Calculated properties

r²SCAN predicts that Cu2Se3S [#6] has an interband contribution to ε2 at 3 eV of 9.8 and an interband contribution to ε2 at 5 eV of 6.6.
r²SCAN predicts that Zn5Ga2Al [Pbam] has an interband contribution to ε2 at 0.5 eV of 116, an interband contribution to ε2 at 0.75 eV of 58, an interband contribution to ε2 at 1 eV of 29, an interband contribution to ε2 at 1.25 eV of 16, an interband contribution to ε2 at 1.5 eV of 13 and an interband contribution to ε2 at 2 eV of 29.
r²SCAN predicts that Ru5PdGa6 [#71] has an interband contribution to ε2 at 0.5 eV of 71, an interband contribution to ε2 at 0.75 eV of 27, an interband contribution to ε2 at 1 eV of 15, an interband contribution to ε2 at 1.25 eV of 10, an interband contribution to ε2 at 1.5 eV of 8.4 and an interband contribution to ε2 at 2 eV of 11.
r²SCAN gives Hf6TiIn [#123] an interband contribution to ε2 at 3 eV of 12 and an interband contribution to ε2 at 5 eV of 8.9.
r²SCAN gives Ag5SF4 [I4/m] an interband contribution to ε2 at 0.5 eV of 6.8, an interband contribution to ε2 at 0.75 eV of 0.12, an interband contribution to ε2 at 1 eV of 3.4, an interband contribution to ε2 at 1.25 eV of 6.1, an interband contribution to ε2 at 1.5 eV of 3.7 and an interband contribution to ε2 at 2 eV of 1.8.
r²SCAN gives Ca3Ga4Al4 [Immm] an interband contribution to ε2 at 0.5 eV of 33, an interband contribution to ε2 at 0.75 eV of 34, an interband contribution to ε2 at 1 eV of 33, an interband contribution to ε2 at 1.25 eV of 38, an interband contribution to ε2 at 1.5 eV of 43 and an interband contribution to ε2 at 2 eV of 35.
r²SCAN predicts that Y6In2ON [Fm-3m] has an interband contribution to ε2 at 0.5 eV of 4.1, an interband contribution to ε2 at 0.75 eV of 2.4, an interband contribution to ε2 at 1 eV of 11, an interband contribution to ε2 at 1.25 eV of 12, an interband contribution to ε2 at 1.5 eV of 19 and an interband contribution to ε2 at 2 eV of 25.
r²SCAN gives ZrTa4Nb5 [P4/mmm] an interband contribution to ε2 at 3 eV of 17 and an interband contribution to ε2 at 5 eV of 18.
r²SCAN gives fcc Fe [Fm-3m] an interband contribution to ε2 at 0.5 eV of 14, an interband contribution to ε2 at 0.75 eV of 18, an interband contribution to ε2 at 1 eV of 18, an interband contribution to ε2 at 1.25 eV of 20, an interband contribution to ε2 at 1.5 eV of 19 and an interband contribution to ε2 at 2 eV of 16.
r²SCAN gives Mg2Ni3Rh [R-3m] an interband contribution to ε2 at 0.5 eV of 115, an interband contribution to ε2 at 0.75 eV of 64, an interband contribution to ε2 at 1 eV of 45, an interband contribution to ε2 at 1.25 eV of 30, an interband contribution to ε2 at 1.5 eV of 22 and an interband contribution to ε2 at 2 eV of 19.
r²SCAN gives MgNi6Zn6 [#71] an interband contribution to ε2 at 3 eV of 12 and an interband contribution to ε2 at 5 eV of 5.5.
r²SCAN predicts that Mg9In2Ga [#123] has an interband contribution to ε2 at 0.5 eV of 57, an interband contribution to ε2 at 0.75 eV of 28, an interband contribution to ε2 at 1 eV of 41, an interband contribution to ε2 at 1.25 eV of 61, an interband contribution to ε2 at 1.5 eV of 34 and an interband contribution to ε2 at 2 eV of 15.